Simulation summary

## L10 TiAl
PBEsol+DMFT results
long-time d-shell moment in the paramagnet (maximum over sites): 0.307 μB
largest instantaneous d-shell magnetic moment: 1.661 μB
quasiparticle mass enhancement factor m*/mb: 1.304

## Fe₂GaB₂ [Cmmm]
PBEsol+DMFT results
long-time d-shell moment in the paramagnet (maximum over sites): 0.733 μB
largest instantaneous d-shell magnetic moment: 1.818 μB
quasiparticle mass enhancement factor m*/mb: 2.171

## MoN [P6₃/mmc], at 6 GPa
PBEsol+DMFT results
long-time d-shell moment in the paramagnet (maximum over sites): 0.109 μB
largest instantaneous d-shell magnetic moment: 1.666 μB
quasiparticle mass enhancement factor m*/mb: 1.109

## MoB₃ [R3̄m]
PBEsol+DMFT results
long-time d-shell moment in the paramagnet (maximum over sites): 0.024 μB
largest instantaneous d-shell magnetic moment: 1.713 μB
quasiparticle mass enhancement factor m*/mb: 1.044